DFT results

## PtAu2S4 in Fmmm
r2SCAN+rVV10 results
mass density: 6.36 g/cc
cohesive energy of the solid: 3.76 eV/atom

## Cs₆Rb₂HfSnO₈ in Pc
r2SCAN results
mass density: 5.06 g/cc
decomposition energy ΔE_d (compound minus competing phases): -4 meV/atom
cohesive energy of the solid: 4.04 eV/atom

## ZnSi8S in R3m
r2SCAN results
mass density: 2.65 g/cc
decomposition energy ΔE_d (compound minus competing phases): 62 meV/atom
cohesive energy of the solid: 4.31 eV/atom

## Mg₄HgS₅ in R3m
r2SCAN results
mass density: 3.26 g/cc
decomposition energy ΔE_d (compound minus competing phases): 38 meV/atom
cohesive energy of the solid: 3.56 eV/atom

## Li₃Cu₃In₆Sn₂S₁₄ in P1
r2SCAN+rVV10 results
mass density: 4.22 g/cc
decomposition energy ΔE_d (compound minus competing phases): 25 meV/atom
cohesive energy of the solid: 3.77 eV/atom

## B₂SeS in P3̄m1
r2SCAN+D4 results
mass density: 3.61 g/cc
decomposition energy ΔE_d (compound minus competing phases): 35 meV/atom

## CoNi3Be5 in P-31m
r2SCAN results
mass density: 6.04 g/cc
decomposition energy ΔE_d (compound minus competing phases): 22 meV/atom
cohesive energy of the solid: 4.56 eV/atom
density of states at the Fermi energy: 0.34 per eV per atom

## rhombohedral Lu6MoO12 in R-3
r2SCAN results
mass density: 9.18 g/cc
decomposition energy ΔE_d (compound minus competing phases): 1 meV/atom
cohesive energy of the solid: 6.99 eV/atom

## Ag6Cd3As4Se9S3 in R3
r2SCAN results
mass density: 5.33 g/cc
decomposition energy ΔE_d (compound minus competing phases): 30 meV/atom
cohesive energy of the solid: 2.82 eV/atom

## Cs₂Au₃ in Immm
r2SCAN+rVV10 results
mass density: 9.27 g/cc
decomposition energy ΔE_d (compound minus competing phases): -16 meV/atom
cohesive energy of the solid: 2.89 eV/atom
density of states at the Fermi energy: 0.20 per eV per atom

## Li2RhH3 in Immm
r2SCAN results
mass density: 4.28 g/cc
decomposition energy ΔE_d (compound minus competing phases): 4 meV/atom
cohesive energy of the solid: 3.05 eV/atom
density of states at the Fermi energy: 0.13 per eV per atom

## HfVO₄ in P2₁/c
r2SCAN+U results
mass density: 7.43 g/cc
decomposition energy ΔE_d (compound minus competing phases): 79 meV/atom

## GaSi₂Se in P3̄m1
r2SCAN+rVV10 results
mass density: 3.80 g/cc

## ZrTi₂Nb₄In in P4mm
r2SCAN+rVV10 results
mass density: 7.48 g/cc
decomposition energy ΔE_d (compound minus competing phases): 37 meV/atom
cohesive energy of the solid: 5.78 eV/atom
density of states at the Fermi energy: 1.19 per eV per atom

## GaAlSb₂ in I4̄2d
r2SCAN+rVV10 results
mass density: 4.90 g/cc
cohesive energy of the solid: 3.31 eV/atom

## GaSeCl in P3m1
r2SCAN+rVV10 results
mass density: 3.96 g/cc
decomposition energy ΔE_d (compound minus competing phases): 8 meV/atom
cohesive energy of the solid: 3.38 eV/atom
experiment: GaSeCl (phase not stated): density = 3.54 g/cm³

## PoTe in Cmcm
rev-vdW-DF2 results
mass density: 8.08 g/cc
decomposition energy ΔE_d (compound minus competing phases): 14 meV/atom
density of states at the Fermi energy: 0.65 per eV per atom

## dimagnesium silicate in P3̄m1
r2SCAN results
mass density: 3.20 g/cc
decomposition energy ΔE_d (compound minus competing phases): 66 meV/atom
cohesive energy of the solid: 5.79 eV/atom
experiment: Mg2SiO4 (forsterite, Pnma): density = 3.214 g/cm³ (298 K)

## Sc₂SbSe in Pmmn
r2SCAN results
mass density: 5.16 g/cc
decomposition energy ΔE_d (compound minus competing phases): 33 meV/atom
cohesive energy of the solid: 4.74 eV/atom
density of states at the Fermi energy: 0.44 per eV per atom

## Bi3SbS6 in R-3m
r2SCAN+rVV10 results
mass density: 6.07 g/cc
decomposition energy ΔE_d (compound minus competing phases): 43 meV/atom
cohesive energy of the solid: 3.27 eV/atom

## sulvanite-type copper tantalum sulfide
r2SCAN results
mass density: 5.01 g/cc
decomposition energy ΔE_d (compound minus competing phases): -64 meV/atom
cohesive energy of the solid: 4.65 eV/atom

## La₂MgGeO₆ in R3̄
r2SCAN results
mass density: 6.66 g/cc
decomposition energy ΔE_d (compound minus competing phases): -22 meV/atom
cohesive energy of the solid: 6.17 eV/atom

## Mn₄Fe₃Co₈Al in Pm3̄m
r2SCAN results
mass density: 8.02 g/cc
decomposition energy ΔE_d (compound minus competing phases): 25 meV/atom
cohesive energy of the solid: 4.50 eV/atom
density of states at the Fermi energy: 0.49 per eV per atom

## wurtzite LiBr in P63mc
r2SCAN results
mass density: 2.88 g/cc
decomposition energy ΔE_d (compound minus competing phases): -922 meV/atom
cohesive energy of the solid: 3.20 eV/atom
experiment: LiBr (Fm-3m): cohesive energy = 622.48 kJ/mol, or 3.2258 eV per atom (standard enthalpy of atomisation at 298 K); LiBr (rock salt, Fm-3m): density = 3.47 g/cm³ (295 K, X-ray density)

## ZnGa₆ in R3̄
r2SCAN results
mass density: 6.52 g/cc
cohesive energy of the solid: 2.49 eV/atom
density of states at the Fermi energy: 0.362 per eV per atom

## YMo₂SiC in Cmcm
r2SCAN results
mass density: 6.61 g/cc
cohesive energy of the solid: 6.02 eV/atom
density of states at the Fermi energy: 0.44 per eV per atom

## ScMoC₂ in P6₃/mmc
r2SCAN results
mass density: 6.18 g/cc
decomposition energy ΔE_d (compound minus competing phases): 6 meV/atom
cohesive energy of the solid: 6.68 eV/atom
density of states at the Fermi energy: 0.69 per eV per atom

## Bi₂TeS₂ in R3m
r2SCAN+rVV10 results
mass density: 7.03 g/cc
decomposition energy ΔE_d (compound minus competing phases): 21 meV/atom
cohesive energy of the solid: 3.13 eV/atom

## MgBe3Te4 in C2
r2SCAN+rVV10 results
mass density: 4.67 g/cc
decomposition energy ΔE_d (compound minus competing phases): 37 meV/atom
cohesive energy of the solid: 3.49 eV/atom

## rhombohedral yttrium oxide fluoride in R3̄m
r2SCAN results
mass density: 5.23 g/cc
decomposition energy ΔE_d (compound minus competing phases): -28 meV/atom
cohesive energy of the solid: 6.82 eV/atom
experiment: density = 5.23 g/cm³ (rhombohedral, powder, X-ray density, X-ray diffraction)

## Cu3GeS4 in Pmn21
r2SCAN+rVV10 results
mass density: 4.58 g/cc
decomposition energy ΔE_d (compound minus competing phases): 8 meV/atom
cohesive energy of the solid: 4.02 eV/atom
density of states at the Fermi energy: 0.50 per eV per atom

## Zr₄Zn in I4/mmm
r2SCAN results
mass density: 6.65 g/cc
cohesive energy of the solid: 4.93 eV/atom
density of states at the Fermi energy: 1.017 per eV per atom